DFT results

Cu2Si2S5 in Cmc21; r2SCAN+rVV10; net magnetic moment μ 0.00 μB per atom
Ga2Au4Ge7 in Amm2; r2SCAN; net magnetic moment μ 0.00 μB per atom